Simulation summary

crystal & case & method & remark & C_Q(¹⁷O) [MHz] \\
\hline
glassy InGaZnO4 & O atom (bonded to 1 In, 1 Ga and 1 Zn; 3.65 Å from the defect) at an O vacancy holding one H (charge -1; as H on metal; the missing O was bonded to 2 In, 1 Ga and 1 Zn; nearest metals Zn at 1.6 Å, Ga at 2.2 Å, In at 2.4 Å, Ga at 3.1 Å and In at 3.3 Å) & LAK on r2SCAN geometries & such values missed their lab check; a learned potential made the glass; metals trap two of the electrons, and in HSE06 such forms are almost never as stable as charge +1 & 4.77 \\